Simulation summary

[r2SCAN+rVV10] CsRb2I3 [P-3m1]: energy above the ground-state hull = 15 meV atom⁻¹, cohesion energy = 2.86 eV atom⁻¹, D_calc = 3.70 g cm⁻³, formation energy E_f calculated with spin–orbit coupling (SOC) = -1.713 eV atom⁻¹
[r²SCAN] tetragonal ZnNb5 [P4/mmm]: bulk modulus = 168 GPa
[r²SCAN] tetragonal TaTi2Hf [P4/mmm]: mean Bader charge on hafnium atoms = -0.01 e, mean Bader charge on titanium atoms = 0.61 e, mean Bader charge on tantalum atoms = -1.20 e
[r²SCAN] tetragonal NbFeN [P4/nmm]: interband ε2 at 3 eV = 16, interband ε2 at 5 eV = 9.6
[r²SCAN] rhombohedral Hf2BSe [R-3m]: bulk modulus = 141 GPa
[r²SCAN] Zr2TaRu5Si2 [P4/mbm]: principal component of the electric field gradient at the zirconium site = 3.83 ×10²¹ V/m², η of the EFG at Zr = 0.75, Zr NQCC (absolute value) = 16.3 MHz, highest NQR transition frequency for Zr = 4.49 MHz, principal component of the electric field gradient at the tantalum site = -1.40 ×10²¹ V/m², η of the EFG at Ta = 0.00
[r²SCAN] orthorhombic In3Ti3Hf2 [Immm]: 5d orbital population per Hf atom (occupied states) = 3.1, centroid of the occupied Hf 5d PDOS (EF = 0) = -1.60 eV, 3d orbital population per Ti atom (occupied states) = 2.8, centroid of the occupied Ti 3d PDOS (EF = 0) = -1.47 eV, 5s orbital population per In atom (occupied states) = 1.1, centroid of the occupied In 5s PDOS (EF = 0) = -6.32 eV
[r2SCAN+U+rVV10] triclinic GaCoBrCl4 [P-1]: energy above the ground-state hull = 50 meV atom⁻¹, D_calc = 3.15 g cm⁻³